* La6FeSn2 in Fm-3m, temperature: 1200: PET-MAD difference between the largest and the smallest expansion along the cell's axes, from 300 K to 1200 K, in dynamics under a universal potential 0.0 10⁻⁶/K
* Hf4Cd2O in C2/m: r²SCAN volume 18.7 Å³/atom
* Na2ZnSiSe4 in I-4: r²SCAN magnetic moment 0.00 μB/atom
* ordered Na2Se0.5S0.5 in P4/mmm: HSE06 calculated band gap 3.24 eV
* Ag2BiCuSe4 in I-42m: r²SCAN+rVV10 volume 26.1 Å³/atom
* RbGeS2 in Pnma: HSE06 calculated least direct gap 3.30 eV, calculated band gap with spin-orbit coupling 3.11 eV
* (01-1)-oriented CsBa3Ga5Se10Cl2 surface in P1: r²SCAN+rVV10 surface energy 0.47 J/m2
* HfNi2ZnAl4 in I4/mmm: r²SCAN shear modulus 87 GPa, Young's modulus 215 GPa